Calculated properties

harmonic transition-state theory on r2SCAN+rVV10//rev-vdW-DF2 predicts that N$_{2}$O* → N$_{2}$* + O* on Ru(0001) precovered with 2.9 CH$_{2}$CHCH$_{2}$/nm² (1.02 nm² of surface per periodic cell) (remark: the same calculation in rev-vdW-DF2 missed its lab check on clean surfaces' barriers) has a base-10 logarithm of the forward reaction rate constant in s⁻¹ at 200 °C of 11.4, a base-10 logarithm of the forward reaction rate constant in s⁻¹ at 300 °C of 11.7, a base-10 logarithm of the forward reaction rate constant in s⁻¹ at 400 °C of 12.0, a log10 of the reverse rate constant in s⁻¹ at 300 °C, per site at unit coverages of -12.1 and a log10(reaction probability per collision from the gas) at 300 °C, site blocking by the layer ignored of 0.0. PBEsol on r2SCAN+rVV10 geometries gives a shorted capacitor of monoclinic (P21/c) Hf$_{0.5}$Zr$_{0.5}$O$_{2}$ (001) between O-ended RuO$_{2}$(100) electrodes (8 cation planes thick, ordered alloy, clamped to the polar phase's lattice, twofold axis a along the polar phase's long axis, rutile RuO2 strained to fit the film, abrupt single-domain model) (remark: the same calculation in HSE06 missed its lab check) an electron barrier height averaged over both interfaces of 2.35 eV and a hole injection barrier averaged over the top and bottom electrodes of 1.44 eV.